Compound & Symmetry & System & Functional & Result \\
\hline
NaNpO5C & Pmn21 & (110) slab, Na termination above O & r²SCAN & filled surface-state position with respect to the VB maximum 0.44 eV; energy separation of unfilled surface states below the conduction-band bottom 0.14 eV; scalar surface stress ½ Tr f (positive if tensile) 0.3 N/m \\
2H-WSe2 & P63/mmc & Sn on Se's site & HSE & trap level E_t − E_v (0/+1) 0.08 eV; trap depth E_c − E_t (0/+1) 1.44 eV; trap level E_t − E_v (-1/0) 0.66 eV; trap depth E_c − E_t (-1/0) 0.86 eV; trap level E_t − E_v (-2/-1) 1.13 eV; trap depth E_c − E_t (-2/-1) 0.39 eV \\